1. interstitial oxygen at the Σ = 9 (221)[1-10] symmetrical tilt grain boundary in NiAl with the CsCl structure, one solute per 0.74 nm² of boundary area: PBEsol (remark: not checked against measurements; the cut leaves faces that lie above the crystal's plain ones) solute-induced change in the work of separation per solute atom in the Rice-Wang model, lowest-energy site on either fracture surface (negative = embrittling) -1.18 eV